bare W(110) slab, HfI4 adsorbed on a full inhibitor layer of aniline (bound by aniline → C6H6N* + ½ H2; 2.0 per nm²), less one molecule per cell,, 1.48 nm² cell
functional: transition-state theory on optB88-vdW//r2SCAN+rVV10
remark: not checked against measurements; with estimated vibrations
Arrhenius activation energy E<sub>a</sub>,des for desorption of the intact molecule, T = 250 °C: 3.97 eV
log10 of the rate coefficient for molecular desorption in s⁻¹ at 150 °C: -28.5
log10 of the rate coefficient for molecular desorption in s⁻¹ at 250 °C: -19.5
log10 of the rate coefficient for molecular desorption in s⁻¹ at 350 °C: -13.3

gas-phase reaction WMe6 → WMe5 + Me
functional: ωB97M-V//PBE0-D3(BJ)
bond-breaking enthalpy at 298 K: 152.8 kJ mol⁻¹
reaction Gibbs free energy at 298 K and 1 bar: 95 kJ mol⁻¹
reaction Gibbs free energy at 500 K and 1 bar: 58 kJ mol⁻¹
reaction Gibbs free energy at 700 K and 1 bar: 21 kJ mol⁻¹

2H-moly disulfide, potassium in an interstitial position
functional: r2SCAN+rVV10
d<sub>min</sub>(K–S), q = +1: 2.65 Å

N on O's site in amorphous InGaZnO4, at an O site originally bonded to Ga at 1.89 Å, Zn at 1.95 Å, In at 2.12 Å
functional: HISS
remark: a learned potential made the glass; not checked against measurements, and a related check on crystals missed; a single hole may be bound too weakly; one site in one model
(-/0) level's depth below the conduction band minimum: 1.14 eV
(-/0) level relative to the valence band maximum: 2.16 eV